Crystal & Symmetry & Functional & Remark & Formation energy per atom [eV/atom] \\
\hline
SrCaTiO4 & Cmcm & HSE06 & doubtful: it includes the strain energy of another functional's geometry & -3.19 \\
V2WNb2 & R-3m, No. 166 & RPA@r²SCAN & - & 0.01 \\
ScInPbCl6 & P312, No. 149 & SevenNet-l3i5 (machine-learned potential) & - & -1.57 \\
Hf2TiNiSi4 & Pmm2, No. 25 & MS-PBEl & doubtful: it includes the strain energy of another functional's geometry & -0.38 \\